Calculated properties

Compound, Case, Method, Remark, Result
hydrogen-passivated Si(100)-2×1 surface with a single H on every dimer atom, "I atom (in H2ISi; bonded to Si) of the adsorbed product of the step Si-H* + SiH2I2 → Si-SiH2I* + HI, coverage 0.85 per nm²", r2SCAN on r2SCAN+rVV10 geometries, the product may have lower forms, Bader charge on I in the ground state -0.56 e; Bader charge of I with the core hole (hole charge included) 0.10 e; adsorbate Bader electron gain in the core-hole state (overstates charge transfer) 0.48
bare Ru(0001) slab, "I atom (bonded to 3 Ru of the surface) of reacted TiI4 (split into I3Ti (on Ru) and I (on Ru)), coverage 0.99 per nm²", r2SCAN on r2SCAN+rVV10 geometries, other products may be lower, Bader charge on I in the ground state -0.25 e; Bader charge of I with the core hole (hole charge included) 0.03 e; adsorbate Bader electron gain in the core-hole state (overstates charge transfer) 0.81
clean RuAl(110) slab, "I atom (bonded to 2 Ru of the surface; one of 3 alike) of reacted SiI4 (split into ISi (on Ru) and 3 × I (on Ru)), coverage 1.00 per nm²", r2SCAN on r2SCAN+rVV10 geometries, other products may be lower, Bader charge on I in the ground state -0.28 e; Bader charge of I with the core hole (hole charge included) 0.01 e; adsorbate Bader electron gain in the core-hole state (overstates charge transfer) 0.81; range (max − min) of I 3d5/2 shifts over like atoms in the initial-state approximation 0.13 eV
half-monolayer (2×1) phase of O in triply coordinated sites on Mo(110), "I atom (bonded to Si) of intact adsorbed SiH2I2, coverage 0.89 per nm²", r2SCAN on r2SCAN+rVV10 geometries, "at best metastable, as a reacted form is lower", Bader charge on I in the ground state -0.50 e; Bader charge of I with the core hole (hole charge included) 0.01 e; adsorbate Bader electron gain in the core-hole state (overstates charge transfer) 0.63
bare Ir(111), "I atom (bonded to Hf, and to 3 Ir of the surface) of intact adsorbed HfI4, coverage 0.98 per nm²", r2SCAN on r2SCAN+rVV10 geometries, "partly dissociated, with a bond stretched by over 18%; at best metastable, as a reacted form is lower", Bader charge on I in the ground state -0.09 e; Bader charge of I with the core hole (hole charge included) 0.09 e; adsorbate Bader electron gain in the core-hole state (overstates charge transfer) 0.88